Task: estimate the mTASK result for Al2 As1 In2 N3 in Pmm2, No. 25.
Answer: density of states within about 0.2 eV of the Fermi level 0.082 states/eV per atom

Q: What does r²SCAN+D3(BJ) give for skippenite (Bi₂Se₂Te) (under +1.2% shear between [11̄00] and [112̄0])?
A: The lowest optical phonon at the zone centre (negative if imaginary) is 41.55 cm⁻¹.

Task: estimate the PBEsol+D3(BJ) result for Cs2ZnCl4 in I4/mmm.
Answer: hole mass (harmonic mean over directions) 0.886 m_e, shear modulus (Hill average) 6.74 GPa, Young's modulus (Hill average) 18.60 GPa, elastic constant C11 43.21 GPa and elastic constant C12 14.31 GPa

Q: What does vdW-DF3-opt2 give for Al4C2SSe in I-4?
A: The volume is 16.0 Å³/atom.